Computed values

hexagonal La$_{2}$O$_{3}$ (P$\bar{3}$m1), oxygen vacancy defect, charge state +2, at the O site coordinated by 4 La at 2.37–2.45 Å | r2SCAN meta-GGA (remark: such values missed their lab check, which had only other elements) | initial-state contribution to the La 3d XPS binding-energy shift from the pristine crystal, averaged over 3 atoms 2.5 Å from the defect centre 0.17 eV | La 3d binding energy shift relative to defect-free bulk in the initial-state approximation (single atom 2.7 Å from the defect centre) 0.02 eV | La 3d binding energy shift relative to defect-free bulk in the initial-state approximation (single atom 3.7 Å from the defect centre) 0.05 eV